Simulation summary

| Formula | Space group | System | Functional | Remark | Defect formation energy [eV] |
|---|---|---|---|---|---|
| Cu3 La2 Mg1 Zn4 | P-4m2 | La_Mg[0] defect, 40-atom cell, μi = μi(pure element) | r²SCAN | - | 0.12 |
| ScRuGa | P-62m | neutral Sc vacancy, 27-atom cell, from the pure elements | HSE | doubtful: it includes the strain energy of another functional's geometry | 3.77 |
| Bi2 Te3 | - | Va_Bi[0] defect (6-fold site) in a sheet, 30-atom supercell, Bi-rich conditions | BLYP | doubtful: it includes the strain energy of another functional's geometry | 2.20 |
| MgCd2Zn3S6 | P3m1 | neutral Cd vacancy (site 1 of 2), 48-atom cell, from the pure elements | AM05 | doubtful: it includes the strain energy of another functional's geometry | 3.67 |
| Mg1 Sc1 Zr1 | P4/nmm | Sc_Zr[0] defect, 24-atom cell, μi = μi(pure element) | HSE | doubtful: it includes the strain energy of another functional's geometry | 0.05 |
| Al1 As4 In5 Sb2 | P3m1 | In_As[0] defect (site 2 of 4), 36-atom cell, μi = μi(pure element) | r2SCAN+D4 | doubtful: it includes the strain energy of another functional's geometry | 2.41 |
| Rh2CuAgAl8 | P-1 | neutral Cu-on-Al antisite (site 2 of 4), 24-atom cell, from the pure elements | N12 | doubtful: it includes the strain energy of another functional's geometry | -0.27 |
| Al6 Cu1 Ni3 Pt2 | Amm2 | Ni_Al[0] defect (next to 6 Al, 2 Cu, 2 Ni and 4 Pt), 24-atom cell, μi = μi(pure element) | GGA-PBEsol | - | 0.79 |
| Al2 As1 Ga4 Sb5 | P1 | Ga_Al[0] defect (next to 4 Sb), 36-atom cell, μi = μi(pure element) | optB88-vdW | doubtful: it includes the strain energy of another functional's geometry | 0.17 |
| Au1 Ba1 Ge1 Zn2 | I4mm | Zn_Ge[0] defect, 25-atom cell, μi = μi(pure element) | r2SCAN+SOC | doubtful: it includes the strain energy of another functional's geometry | 0.68 |
| Mo1 Ta3 Zn8 | P3m1 | Va_Zn[0] defect (site 2 of 4), 36-atom cell, μi = μi(pure element) | r²SCAN | - | 2.09 |
| PtAu2Zn | I-4m2 | neutral Au vacancy (site 1 of 2), 32-atom cell, from the pure elements | HSE | doubtful: it includes the strain energy of another functional's geometry | 1.04 |
| Co1 Ge1 Ru1 Ti1 | F-43m | Va_Ru[0] defect, 32-atom cell, μi = μi(pure element) | PET-OMat-S (machine-learned potential) | - | 0.74 |
| Ba2 La1 O6 Zr1 | C2/m | Va_Ba[0] defect, 30-atom cell, μi = μi(pure element) | PET-MAD-S 1.6 (machine-learned potential) | doubtful: the cells may differ in a second way, such as a distortion that only some of them made, so their differences needn't come from the stated change | 7.93 |
| K2SiAs2 | Ibam | neutral Ne interstitial, 30-atom cell, from the pure elements | GGA-PBEsol | - | 0.51 |
| Cs3 F7 Ge1 | P4/mbm | Va_Cs[0] defect (10-fold site), 44-atom cell, μi = μi(pure element) | SevenNet-0 (machine-learned potential) | - | 4.06 |
| Al5As3Se3 | Pm | neutral As vacancy (site 2 of 2), 33-atom cell, from the pure elements | HSE | doubtful: it includes the strain energy of another functional's geometry | 4.51 |
| TiPd6Bi | P4/mmm | neutral Ti vacancy, 32-atom cell, from the pure elements | GGA-PBEsol | - | 3.34 |
| Al5 Cu1 Mo1 W1 | P4/mmm | Va_Mo[0] defect, 32-atom cell, μi = μi(pure element) | r²SCAN | - | 2.42 |
| I4 Zr1 | C2/c | Va_I[0] defect (site 3 of 4), 40-atom supercell, Zr-rich conditions | LDA | doubtful: it includes the strain energy of another functional's geometry | 1.47 |
| Ca1 Co5 Zn7 | C2 | Va_Co[0] defect (next to 3 Co and 7 Zn), 26-atom cell, μi = μi(pure element) | r²SCAN | - | 1.55 |
| Mg1 Pd2 Zn1 | I4/mmm | Va_Zn[0] defect, 32-atom cell, μi = μi(pure element) | HSE | doubtful: it includes the strain energy of another functional's geometry | 1.88 |
| Ga9 Y1 Zr2 | P4/mmm | Cᵢ[0] defect, 24-atom cell, μi = μi(pure element) | r²SCAN | - | 1.88 |
| Ga8PAs4Sb3 | R3m | neutral As interstitial, 48-atom cell, from the pure elements | PET-OMat-S+D3(BJ) (machine-learned potential) | - | 2.48 |